Calculated properties

Compound, Symmetry, Method, Theoretical minimum direct band gap [eV]
orthorhombic metaboric acid, P212121, DFT-HSE06, 8.96